At the r²SCAN+rVV10 level, BrCeI3 (Cmcm) shows a formation energy of -1.33 eV/atom.

At the DFT-r2SCAN level, KCuZnS2 (Cmme) shows an electron effective mass mn* (density of states) of 0.46 m_0, a 300 K effective density of conduction-band states NC of 7.7e+18 per cm³, a gap to the next-higher conduction band of 0.14 eV, a hole effective mass of 1.5 m_0, a hole density-of-states effective mass of 2.7 m_0 and a hole effective density of states (Nv) at 300 K of 1.1e+20 per cm³.

According to DFT-HSE06, L21 CrRu2Sn has an effective mass of electrons of 1.40 m_0.

At the r²SCAN+rVV10 level, A7 P shows a Re εr at 633 nm wavelength of 6.4 and an ε″(633 nm) of 38.

According to DFT-r2SCAN, the scandium cobalt iridium boride ScCoIr2B2 (Cmmm) has a bulk modulus B of 263 GPa.

At the r²SCAN+rVV10 level, CsCeHg2Br8 (P-1) shows a magnetic moment on the cerium atom of 1.01 μB.

According to DFT-r2SCAN, B2MgO6Po (R-3) has an electronic band gap at the r2SCAN level without SOC of 4.32 eV.

According to r²SCAN+U, ScVSbO6 (C2/c) has a magnetization of 0.11 T.

According to DFT-r2SCAN, Al2Co2MnRh2Ti (P-4m2) has a resistivity × MFP, worst axis of 76.2 ×10⁻¹⁶ Ω m² and a spin polarization P of the electric current of 98 %.

At the DFT-r2SCAN level, the cerium manganese copper phosphide Ce2Mn3Cu9P7 (P-6) shows a plasma frequency of 0.98 eV, a vF,rms of 2.55 ×10⁵ m/s, a ρ0λ product of 137 ×10⁻¹⁶ Ω m², a minimum unscreened plasma frequency of 0.68 eV, a maximum plasma energy ħω_p of 1.40 eV and a ρ0λ along the best axis of 70.1 ×10⁻¹⁶ Ω m².

At the DFT-r2SCAN level, Li4O6 (Cc) shows an occupation n_2p per O atom of 4.4 and an occupied O 2p band centre relative to EF of -4.09 eV.

According to r²SCAN+rVV10, intermetallic Y6MnBi2 (P-62m) has an average Bader charge of Y of 1.19 e, an average Bader charge of Mn of -2.90 e and an average Bader charge of Bi of -2.11 e.

According to DFT-r2SCAN, intermetallic Sr2LaGa4 (Immm) has an average atomic basin volume of strontium from Bader analysis of 23.0 Å3, an average atomic basin volume of lanthanum from Bader analysis of 25.2 Å3 and an average atomic basin volume of gallium from Bader analysis of 31.1 Å3.

At the DFT-r2SCAN level, intermetallic NiPt5Ag2 (I4/mmm) shows a plasma frequency of 4.73 eV, a vF,rms of 4.10 ×10⁵ m/s, a ρ0λ product of 11.8 ×10⁻¹⁶ Ω m², a minimum unscreened plasma frequency of 3.50 eV, a maximum plasma energy ħω_p of 5.23 eV and a ρ0λ along the best axis of 9.44 ×10⁻¹⁶ Ω m².

At the r²SCAN+rVV10 level, Br6H2Ir (C2/c) shows a largest sphere-integrated spin magnetic moment of 0.44 μB.

According to DFT-r2SCAN, the 193Ir nuclear gamma resonance (NGR) spectrum of intermetallic Mg2IrAu (I4/mmm) has an Ir Mössbauer isomer shift with respect to iridium metal of -0.09 mm/s.